WB₄(101̄0) surface (space group P6₃/mmc, no. 194) by DFT (r2SCAN) => surface energy 2.97 J/m²
CaSi₂B₂O₈ (space group P1̄, no. 2) by DFT (r2SCAN) => energy of formation -2.82 eV per atom
NaAg₃Cu₁₂O₈ (space group R3̄m, no. 166) by r2SCAN+U => density 6.01 g/cm³, energy above competing phases 69 meV/atom
ScCrTeO6 (space group P-31c) by r2SCAN+U => computed band gap 2.76 eV
MnCl2 (space group Fd-3m), temperature: 300 by r2SCAN+U+rVV10 (remark: without scattering by spins) => lattice thermal conductivity in its best direction at 300 K by the Boltzmann equation in r2SCAN+U 2.76 W/(m K), mean lattice thermal conductivity with one isotope of each element at 300 K by the Boltzmann equation in r2SCAN+U 2.78 W/(m K), lattice thermal conductivity along a at 300 K by the Boltzmann equation in r2SCAN+U 2.76 W/(m K), lattice thermal conductivity along b at 300 K by the Boltzmann equation in r2SCAN+U 2.76 W/(m K), lattice thermal conductivity along c at 300 K by the Boltzmann equation in r2SCAN+U 2.76 W/(m K)
Mg₂SnTa₂O₉ (space group R3̄c, no. 167), temperature: 300 by Boltzmann equation in the hybrid HSE06 => mean lattice thermal conductivity in HSE06 at 300 K 6.4 W/(m K), lattice thermal conductivity in its worst direction at 300 K by the Boltzmann equation in HSE06 6.10 W/(m K), ratio of the best direction's lattice thermal conductivity to the worst's at 300 K by the Boltzmann equation in HSE06 1.07, mean width of the phonons, as a share of their frequency, at 300 K by the Boltzmann equation in HSE06 1.91 %, share of the lattice thermal conductivity that is tunnelling between modes at 300 K by the Boltzmann equation in HSE06 8.39 %
B1 PrAs by r2SCAN+rVV10 => energy of formation -1.78 eV per atom [expt.: formation enthalpy = -73.4 kcal/mol (NaCl structure)]
ScTiNbB6 (space group P6mm) by DFT (r2SCAN) => volume 9.2 Å³ per atom
Mn₂TiGe(110) surface (space group Fm3̄m, no. 225) by DFT (r2SCAN) => work function 4.18 eV
TlCu3In7Te12I (space group R3), (02-21) surface by r2SCAN+rVV10 (remark: may be polar) => surface energy 0.47 J/m²
Hg2SnSiP4 (space group I-4) by DFT (r2SCAN) => shear modulus 37 GPa, Young's modulus 96 GPa
Cs3LiZnSe2I2 (space group I-4m2) by DFT (r2SCAN) => computed band gap 2.64 eV